We ran rev-vdW-DF2 on CH2C(C)CC* on Al/Ru-terminated RuAl(110) and found that its adsorbate net charge from Bader charge analysis is -1.73 e, its adsorption-induced work function change at a coverage of one adsorbate per 1.01 nm² is -0.10 eV and its highest harmonic vibrational frequency of the adsorbate is 3126 cm^-1.
When adsorbed CH3N(CH)CH on Pt(111) is calculated with rev-vdW-DF2, the adsorbate net charge from Bader charge analysis is 0.17 e, the adsorption-induced work function change at a coverage of one adsorbate per 1.29 nm² is -1.31 eV and the highest harmonic vibrational frequency of the adsorbate is 3061 cm^-1.
When N(CH3)2 adsorbed on Ru/Si-terminated CsCl-type RuSi(110) precovered with 6.2 C per nm² (0.97 nm² of surface per periodic cell) is calculated with rev-vdW-DF2 (remark: the surface itself rearranges; may include a further rebuilding of the surface), the adsorbate net charge from Bader charge analysis is -0.72 e, the ΔΦ_ads is -0.56 eV and the highest harmonic vibrational frequency of the adsorbate is 3013 cm^-1.
We ran r²SCAN+rVV10 on GaMe3 adsorbed on α-cristobalite SiO2(101) with 4.9 NH2 per nm² (non-dissociative adsorption, θ = 0.61 nm⁻²) (remark: the surface is metastable, as it has a lower form) and found that its Q_Bader(adsorbate), net is -0.10 e and its ΔE_vac on adsorption is 0.85 eV.